First-principles data

DFT-r2SCAN run on Zr₂Al₅Ge [Cmmm, #65] finished: D_calc = 4.67 g/cm^3, E_compound − E_competing phases = 16 meV/atom, cohesive energy E_c = 4.65 eV/atom, electronic density of states at the Fermi level N(E_F) = 0.20 per eV per atom
DFT-r2SCAN run on Zr₃Ir [Pm3̄n, #223] finished: D_calc = 9.80 g/cm^3, cohesive energy E_c = 6.52 eV/atom, electronic density of states at the Fermi level N(E_F) = 1.195 per eV per atom
r²SCAN+rVV10 run on SnGe₂S₃ [P2₁/m, #11] finished: D_calc = 4.49 g/cm^3, E_compound − E_competing phases = 29 meV/atom, cohesive energy E_c = 3.80 eV/atom
DFT-r2SCAN run on PdPS [Pbcn, #60] finished: D_calc = 5.01 g/cm^3, E_compound − E_competing phases = -57 meV/atom, cohesive energy E_c = 3.99 eV/atom; vs measured: density = 5.23 g/cm³ (PdPS type, 298 K, X-ray density)
DFT-r2SCAN run on Li3Y4AgSe2S6 [R-3m] finished: D_calc = 4.04 g/cm^3, E_compound − E_competing phases = 22 meV/atom, cohesive energy E_c = 4.86 eV/atom
DFT-HSE06 run on SrMn₃InAl₇Te₁₆ [P1, #1] finished: D_calc = 4.51 g/cm^3, E_compound − E_competing phases = 37 meV/atom
DFT-r2SCAN run on CsNaLiAlO3 [Cc] finished: D_calc = 3.74 g/cm^3, E_compound − E_competing phases = 52 meV/atom, cohesive energy E_c = 4.48 eV/atom
rev-vdW-DF2 run on PdTe [R3̄m, #166] finished: D_calc = 8.16 g/cm^3, E_compound − E_competing phases = 104 meV/atom, electronic density of states at the Fermi level N(E_F) = 0.59 per eV per atom; vs measured: PdTe (kotulskite, nickeline type, P63/mmc): density = 9.18 g/cm³
DFT-r2SCAN run on SrNiO₃ [Pnma, #62] finished: D_calc = 5.36 g/cm^3, E_compound − E_competing phases = -76 meV/atom, cohesive energy E_c = 4.95 eV/atom
DFT-r2SCAN run on chalcopyrite BeSiN2 [I-42d] finished: D_calc = 3.25 g/cm^3, E_compound − E_competing phases = -141 meV/atom, cohesive energy E_c = 5.91 eV/atom; vs measured: BeSiN2 (wurtzite, P63mc): density = 3.12 g/cm³ (pycnometric)
DFT-r2SCAN run on KCu₂NiO₆ [Cmcm, #63] finished: D_calc = 3.95 g/cm^3, E_compound − E_competing phases = 75 meV/atom, cohesive energy E_c = 3.86 eV/atom, electronic density of states at the Fermi level N(E_F) = 0.35 per eV per atom
r²SCAN+rVV10 run on Ni₃B [Pnma, #62] finished: D_calc = 8.55 g/cm^3, cohesive energy E_c = 5.50 eV/atom, electronic density of states at the Fermi level N(E_F) = 0.648 per eV per atom; vs measured: density = 8.19 g/cm³ (X-ray)
r²SCAN+U+rVV10 run on Ni₄(NO₂)(NO₃)₇ [P1, #1] finished: D_calc = 3.27 g/cm^3, E_compound − E_competing phases = 34 meV/atom
DFT-r2SCAN run on Ta₃AlSi₅ [C2, #5] finished: D_calc = 8.91 g/cm^3, E_compound − E_competing phases = 10 meV/atom, cohesive energy E_c = 6.09 eV/atom, electronic density of states at the Fermi level N(E_F) = 0.19 per eV per atom
DFT-PBEsol run on KTi2O3 [P-3m1] finished: D_calc = 4.51 g/cm^3, E_compound − E_competing phases = 122 meV/atom, electronic density of states at the Fermi level N(E_F) = 0.40 per eV per atom
DFT-HSE06 run on YBi2Mn3O11 [Pn-3] finished: D_calc = 7.65 g/cm^3, E_compound − E_competing phases = 60 meV/atom
DFT-r2SCAN run on Cs₆Rb₈Si₄Te₃F₂₄ [R3̄m, #166] finished: D_calc = 3.56 g/cm^3, E_compound − E_competing phases = 12 meV/atom, cohesive energy E_c = 4.23 eV/atom
DFT-r2SCAN run on Ba4IrO7 [Pc] finished: D_calc = 6.90 g/cm^3, E_compound − E_competing phases = -34 meV/atom, cohesive energy E_c = 5.28 eV/atom
r²SCAN+U run on PdV₂O₆ [P1̄, #2] finished: D_calc = 4.91 g/cm^3, E_compound − E_competing phases = 19 meV/atom
DFT-r2SCAN run on Ti₂VC₃ [P6₃/mmc, #194] finished: D_calc = 5.22 g/cm^3, E_compound − E_competing phases = 50 meV/atom, cohesive energy E_c = 6.95 eV/atom, electronic density of states at the Fermi level N(E_F) = 0.36 per eV per atom
DFT-r2SCAN run on MnCu₃P₂ [R3̄m, #166] finished: D_calc = 5.67 g/cm^3, E_compound − E_competing phases = 127 meV/atom, cohesive energy E_c = 3.74 eV/atom, electronic density of states at the Fermi level N(E_F) = 0.22 per eV per atom
r²SCAN+rVV10 run on SrAu2BiSb [P21/m] finished: D_calc = 10.24 g/cm^3, E_compound − E_competing phases = 43 meV/atom, cohesive energy E_c = 3.54 eV/atom, electronic density of states at the Fermi level N(E_F) = 0.22 per eV per atom
DFT-r2SCAN run on Lu₇Pt₁₆Cu₇BeZn [Imm2, #44] finished: D_calc = 16.08 g/cm^3, E_compound − E_competing phases = 42 meV/atom, cohesive energy E_c = 5.67 eV/atom, electronic density of states at the Fermi level N(E_F) = 0.14 per eV per atom
DFT-r2SCAN run on ThCo₂CAs [Cmcm, #63] finished: D_calc = 9.93 g/cm^3, E_compound − E_competing phases = 197 meV/atom, cohesive energy E_c = 5.62 eV/atom, electronic density of states at the Fermi level N(E_F) = 0.63 per eV per atom
DFT-r2SCAN run on NaTi₂Ta₄Bi₂ [I4/mmm, #139] finished: D_calc = 11.21 g/cm^3, E_compound − E_competing phases = 38 meV/atom, cohesive energy E_c = 5.36 eV/atom, electronic density of states at the Fermi level N(E_F) = 0.81 per eV per atom
DFT-r2SCAN run on Zr₅B₈Sb₂ [P6̄m2, #187] finished: D_calc = 6.29 g/cm^3, E_compound − E_competing phases = 75 meV/atom, cohesive energy E_c = 6.44 eV/atom, electronic density of states at the Fermi level N(E_F) = 0.19 per eV per atom
DFT-r2SCAN run on V₁₇S₃₂ [C2/m, #12] finished: D_calc = 3.56 g/cm^3, E_compound − E_competing phases = 26 meV/atom, cohesive energy E_c = 4.61 eV/atom
DFT-r2SCAN run on Ti4AlPbC2 [P63/mmc] finished: D_calc = 6.32 g/cm^3, E_compound − E_competing phases = 28 meV/atom, cohesive energy E_c = 5.75 eV/atom, electronic density of states at the Fermi level N(E_F) = 0.35 per eV per atom
DFT-r2SCAN run on CaFeB2 [Pnma] finished: D_calc = 4.02 g/cm^3, E_compound − E_competing phases = 167 meV/atom, cohesive energy E_c = 4.93 eV/atom, electronic density of states at the Fermi level N(E_F) = 0.28 per eV per atom
r²SCAN+rVV10 run on Cu₂HgSnTe₂S₂ [C2, #5] finished: D_calc = 6.33 g/cm^3, E_compound − E_competing phases = 53 meV/atom, cohesive energy E_c = 3.21 eV/atom, electronic density of states at the Fermi level N(E_F) = 0.00 per eV per atom
DFT-r2SCAN run on GaZr2TaO8 [I-4] finished: D_calc = 7.17 g/cm^3, E_compound − E_competing phases = 21 meV/atom, cohesive energy E_c = 6.94 eV/atom
DFT-PBEsol run on HfTiIr2Pt4 [I4/mmm] finished: D_calc = 19.21 g/cm^3, E_compound − E_competing phases = 60 meV/atom, electronic density of states at the Fermi level N(E_F) = 0.62 per eV per atom